Q: What does PBEsol+DMFT give for Bi incorporated on the Sb sublattice in trigonal NiBa$_3$Sb$_2$O$_9$ in P$\bar{3}$m1, No. 164 (1 in 4)?
A: The maximum PM-phase persistent d-shell moment is 1.862 μ_B and the highest instantaneous on-site magnetic moment of the d electrons is 1.900 μ_B.

Q: What does PBEsol+DMFT give for CoTeI in Pmmn?
A: The maximum PM-phase persistent d-shell moment is 0.184 μ_B and the highest instantaneous on-site magnetic moment of the d electrons is 1.356 μ_B.

Q: What does PBEsol+DMFT give for a (110) surface slab of CoIr$_2$ (about 9 Å thick ({100} on the underlying cubic axes))?
A: The maximum PM-phase persistent d-shell moment is 0.767 μ_B, the highest instantaneous on-site magnetic moment of the d electrons is 1.651 μ_B and the quasiparticle mass enhancement factor m*/m$_b$ is 1.536.

Task: estimate the PBEsol+DMFT result for rhombohedral TiTl$_2$LiCl$_6$ in R$\bar{3}$, No. 148.
Answer: maximum PM-phase persistent d-shell moment 0.991 μ_B and highest instantaneous on-site magnetic moment of the d electrons 1.382 μ_B

Task: estimate the PBEsol+DMFT result for δ-Ni2Al3 in P-3m1.
Answer: maximum PM-phase persistent d-shell moment 0.020 μ_B, highest instantaneous on-site magnetic moment of the d electrons 0.939 μ_B and quasiparticle mass enhancement factor m*/m$_b$ 1.101

Q: What does PBEsol+DMFT give for Sn incorporated on the Ni sublattice in L10 FeNi in P4/mmm, No. 123 (12.5% Sn)?
A: The maximum PM-phase persistent d-shell moment is 1.994 μ_B and the highest instantaneous on-site magnetic moment of the d electrons is 2.443 μ_B.

Q: What does PBEsol+DMFT give for orthorhombic Ni$_5$FeB$_6$ in Amm2, No. 38?
A: The maximum PM-phase persistent d-shell moment is 0.696 μ_B and the highest instantaneous on-site magnetic moment of the d electrons is 1.813 μ_B.

Q: What does PBEsol+DMFT give for rhombohedral NbTa$_3$VC$_5$ in R3m, No. 160?
A: The maximum PM-phase persistent d-shell moment is 0.176 μ_B and the highest instantaneous on-site magnetic moment of the d electrons is 1.766 μ_B.

Task: estimate the PBEsol+DMFT result for tetragonal Co$_2$MnGe in P4/mmm, No. 123.
Answer: maximum PM-phase persistent d-shell moment 3.410 μ_B and highest instantaneous on-site magnetic moment of the d electrons 3.587 μ_B

Q: What does PBEsol+DMFT give for Re incorporated on the W sublattice in tetragonal Al$_2$WTi$_3$ in P4/mmm, No. 123 (1 in 4)?
A: The maximum PM-phase persistent d-shell moment is 0.281 μ_B and the highest instantaneous on-site magnetic moment of the d electrons is 1.675 μ_B.

Task: estimate the PBEsol+DMFT result for the hexagonal Fe$_3$Si(0001) surface in P6$_3$/mmc, No. 194 (6.1 Å film).
Answer: maximum PM-phase persistent d-shell moment 1.445 μ_B, highest instantaneous on-site magnetic moment of the d electrons 2.179 μ_B and quasiparticle mass enhancement factor m*/m$_b$ 3.113

Task: estimate the PBEsol+DMFT result for a neutral Ca vacancy in BaCaCuBiO5 in P4mm (36-atom cell) (remark: doubtful: the cells may be in different spin or electronic states, so their differences needn't come from the stated change).
Answer: maximum PM-phase persistent d-shell moment 0.526 μ_B and highest instantaneous on-site magnetic moment of the d electrons 0.893 μ_B

Task: estimate the PBEsol+DMFT result for tetragonal MnTiSc$_2$Si$_2$ in P$\bar{4}$m2, No. 115.
Answer: maximum PM-phase persistent d-shell moment 0.939 μ_B and highest instantaneous on-site magnetic moment of the d electrons 2.206 μ_B

Q: What does PBEsol+DMFT give for cubic Ga$_2$CoIr in Fm$\bar{3}$m, No. 225?
A: The maximum PM-phase persistent d-shell moment is 0.345 μ_B and the highest instantaneous on-site magnetic moment of the d electrons is 1.408 μ_B.

Q: What does PBEsol+DMFT give for 2H-BaNiO₃?
A: The maximum PM-phase persistent d-shell moment is 0.052 μ_B and the highest instantaneous on-site magnetic moment of the d electrons is 1.183 μ_B.

Task: estimate the PBEsol+DMFT result for tetragonal Cu$_3$NiZr$_2$Si$_4$ in P$\bar{4}$m2, No. 115.
Answer: maximum PM-phase persistent d-shell moment 0.028 μ_B and highest instantaneous on-site magnetic moment of the d electrons 0.944 μ_B